When rhenium molybdenum oxide (Re$_{2}$MoO$_{9}$) [P4/mmm] is calculated with DFT (LDA), the mean density of states in a window of roughly ±0.4 eV centred on E$_{F}$ is 0.164 states/eV per atom.
When intermetallic BaCaMn$_{2}$Bi$_{4}$ [P4mm] is calculated with DFT (r2SCAN) (remark: not the ground state), the spin polarisation of the electronic states near the Fermi level is -22.40 % and the largest local magnetic moment (spin contribution) is 4.085 μB.